Simulation summary

Compound, Space group, Functional, Result
PdPtZn, Pm, r²SCAN, ħω_p 5.70 eV; square root of the mean-square Fermi velocity 6.82 ×10⁵ m/s; ρ·λ 10.7 ×10⁻¹⁶ Ω m²; minimum unscreened plasma frequency 4.75 eV; maximum plasma frequency 6.71 eV; product of resistivity and electron mean free path along the most favourable axis 7.55 ×10⁻¹⁶ Ω m²
Ag6CrF12, R-3, r²SCAN, Ag-4d N(E_F) per eV per Ag atom 0.52; Cr-3d N(E_F) per eV per Cr atom 0.52; F-2p N(E_F) per eV per F atom 0.13
InVCl4, C2/c, r²SCAN+U+rVV10, formation energy from the elements -1.30 eV/atom
Y5AuIn4, P4/mmm, r²SCAN, calculated energy gap 0.00 eV